Simulation summary

rev-vdW-DF2 gives a neutral Mo-on-Ti antisite (site 2 of 2) in Ti2MoAl5 (P4/mmm) (32-atom cell) an electronic DOS in a window of about ±0.4 eV centered on the Fermi energy of 0.667 states/eV per atom. PBEsol predicts that a substitutional Sb impurity at the Ta site (Sb_Ta) in D022 tantalum trialuminide (I4/mmm, #139) (1 in every 9 substituted) has an electronic DOS in a window of about ±0.4 eV centered on the Fermi energy of 0.331 states/eV per atom. OFR2 predicts that a substitutional In impurity at the Al site (In_Al) in G-phase MnAl₁₂ (1 in every 24 substituted) has an electronic DOS in a window of about ±0.4 eV centered on the Fermi energy of 0.312 states/eV per atom. HISS gives a neutral vacancy on the Ag sublattice (V_Ag) in Ag1 Pd1 Sc2 (Fm3̄m, #225) (32 atoms per supercell) an electronic DOS in a window of about ±0.4 eV centered on the Fermi energy of 0.550 states/eV per atom. WC gives Au substituting for Pt in C15 LaPt2 (Fd-3m) (1 in 16) an electronic DOS in a window of about ±0.4 eV centered on the Fermi energy of 0.519 states/eV per atom. r2SCAN gives Au5 Fe1 (C2/m, #12) an electronic DOS in a window of about ±0.4 eV centered on the Fermi energy of 0.466 states/eV per atom, an electron spin polarization in an energy window around EF of -42.24 % and a maximum local spin moment of 3.262 μ_B. LDA gives a substitutional Ag impurity at the Zn site (Ag_Zn) (site 1 of 3) in Ca1 Zn11 (I4₁/amd, #141) (1 in every 22 substituted) an electronic DOS in a window of about ±0.4 eV centered on the Fermi energy of 0.208 states/eV per atom. HSE06 predicts that a substitutional Mo impurity at the Ti site (Mo_Ti) in Co3 Ru3 Ti1 W1 (P4mm, #99) (1 in every 4 substituted) has an electronic DOS in a window of about ±0.4 eV centered on the Fermi energy of 0.566 states/eV per atom. optB86b-vdW gives a substitutional Fe impurity at the Co site (Fe_Co) in Al1 Co2 Si2 (P3̄m1, #164) (1 in every 18 substituted) an electronic DOS in a window of about ±0.4 eV centered on the Fermi energy of 0.378 states/eV per atom. PBEsol predicts that a neutral Rh self-interstitial (Rhᵢ) in Ca1 O6 Rh2 (P3̄1m, #162) (27 atoms per supercell) has an electronic DOS in a window of about ±0.4 eV centered on the Fermi energy of 0.687 states/eV per atom, an electron spin polarization in an energy window around EF of -2.29 %, a net magnetic moment of the simulation cell (spin only) of 3.278 μ_B and a maximum local spin moment of 0.421 μ_B. HSE06 gives a neutral vacancy on the Cu sublattice (V_Cu) (next to 3 Ag and 9 Cu) in Ag3 Al3 Cu2 (P3m1, #156) (32 atoms per supercell) an electronic DOS in a window of about ±0.4 eV centered on the Fermi energy of 0.241 states/eV per atom. BEEF-vdW predicts that a neutral vacancy on the Rh sublattice (V_Rh) in Ag1 Ba8 Rh3 (R3̄m, #166) (24 atoms per supercell) has an electronic DOS in a window of about ±0.4 eV centered on the Fermi energy of 0.714 states/eV per atom. r2SCAN gives a neutral Zr-on-Cu antisite in Sc2ZrNiCu2Al3 (Amm2) (36-atom cell) an electronic DOS in a window of about ±0.4 eV centered on the Fermi energy of 0.652 states/eV per atom. PBEsol predicts that a substitutional Mo impurity at the Fe site (Mo_Fe) (next to 3 Co and 9 Ni) in Co3 Fe4 Ni9 (R3̄m, #166) (25% Mo doping) has an electronic DOS in a window of about ±0.4 eV centered on the Fermi energy of 0.904 states/eV per atom, an electron spin polarization in an energy window around EF of -33.99 %, a net magnetic moment of the simulation cell (spin only) of 16.38 μ_B and a maximum local spin moment of 2.978 μ_B. HSE12s gives Al1 Ga1 La2 (Cmcm, #63) an electronic DOS in a window of about ±0.4 eV centered on the Fermi energy of 0.492 states/eV per atom, a VRH shear modulus G of 37.66 GPa, an isotropic Young's modulus in the Voigt–Reuss–Hill (VRH) scheme of 92.68 GPa, a max. Γ phonon freq. (computed cell) of 269.2 cm⁻¹, a Poisson's ratio νH in the Hill approximation of 0.230 and a polycrystalline longitudinal sound velocity of 4.254 km s⁻¹. GAM predicts that Fe1 Ni1 Pt2 (P4mm, #99) has an electronic DOS in a window of about ±0.4 eV centered on the Fermi energy of 1.017 states/eV per atom, an electron spin polarization in an energy window around EF of -51.59 % and a maximum local spin moment of 3.063 μ_B. LDA predicts that Mo substituting for Zr in ZrTiTe4 (P2/m) (1 in 4) has an electronic DOS in a window of about ±0.4 eV centered on the Fermi energy of 0.542 states/eV per atom, an electron spin polarization in an energy window around EF of 2.99 %, a net magnetic moment of the simulation cell (spin only) of 1.576 μ_B and a maximum local spin moment of 1.038 μ_B. PBEsol+D3(BJ) predicts that BaBi4O6Br2 (I4/mmm) (remark: doubtful) has an electronic DOS in a window of about ±0.4 eV centered on the Fermi energy of 0.182 states/eV per atom. HSE06 gives Hf2 N7 O1 Ta1 Zr5 (P1, #1) (dopants far apart) an electronic DOS in a window of about ±0.4 eV centered on the Fermi energy of 0.251 states/eV per atom. LDA gives Sb2 Sc1 Y1 (P3̄m1, #164) (remark: doubtful) an electronic DOS in a window of about ±0.4 eV centered on the Fermi energy of 0.241 states/eV per atom. HSE06 gives Nb1 Sn5 (Pmma, #51) an electronic DOS in a window of about ±0.4 eV centered on the Fermi energy of 0.375 states/eV per atom. HISS predicts that Ni1 Ti2 W1 (Fm3̄m, #225) has an electronic DOS in a window of about ±0.4 eV centered on the Fermi energy of 0.364 states/eV per atom. r2SCAN+SOC predicts that a substitutional Ti impurity at the Zr site (Ti_Zr) in Cu1 Ga1 Zr1 (F4̄3m, #216) (1 in every 8 substituted) has an electronic DOS in a window of about ±0.4 eV centered on the Fermi energy of 0.204 states/eV per atom. LDA gives a neutral vacancy on the Zn sublattice (V_Zn) (next to 2 Ni and 7 Zn) in Ni1 Zn6 (Cmcm, #63) (28 atoms per supercell) an electronic DOS in a window of about ±0.4 eV centered on the Fermi energy of 0.316 states/eV per atom. LDA predicts that C4 Lu1 Mn4 Sc1 (F222, #22) has an electronic DOS in a window of about ±0.4 eV centered on the Fermi energy of 0.733 states/eV per atom. LDA predicts that a substitutional Co impurity at the Ni site (Co_Ni) (next to 12 Ni) in Ni7 Sn1 (Fm3̄m, #225) (1 in every 28 substituted) has an electronic DOS in a window of about ±0.4 eV centered on the Fermi energy of 1.405 states/eV per atom, an electron spin polarization in an energy window around EF of -29.34 %, a net magnetic moment of the simulation cell (spin only) of 9.553 μ_B and a maximum local spin moment of 1.735 μ_B. optPBE-vdW predicts that a neutral vacancy on the C sublattice (V_C) (next to 3 Al and 3 Zr) in Al4 C6 Hf1 Zr2 (R3̄m, #166) (52 atoms per supercell) has an electronic DOS in a window of about ±0.4 eV centered on the Fermi energy of 0.163 states/eV per atom. HISS predicts that a neutral Cu-on-Al antisite defect (Cu_Al) in Al3 Cu2 Pd1 Zr3 (P31m, #157) (27 atoms per supercell) has an electronic DOS in a window of about ±0.4 eV centered on the Fermi energy of 0.475 states/eV per atom. optB88-vdW gives a substitutional In impurity at the Ge site (In_Ge) in Ge1 La2 Rh3 (R3̄m, #166) (1 in every 4 substituted) an electronic DOS in a window of about ±0.4 eV centered on the Fermi energy of 0.520 states/eV per atom. r2SCAN+SOC predicts that substitutional Li (Li_Au) in face-centered cubic gold (1 in every 27 substituted) (remark: doubtful) has an electronic DOS in a window of about ±0.4 eV centered on the Fermi energy of 0.283 states/eV per atom. PBEsol gives P1 Pt5 Sn1 (P4/mmm, #123) an electronic DOS in a window of about ±0.4 eV centered on the Fermi energy of 0.368 states/eV per atom. vdW-DF-cx predicts that cubic Laves phase NbCr₂ has an electronic DOS in a window of about ±0.4 eV centered on the Fermi energy of 1.131 states/eV per atom.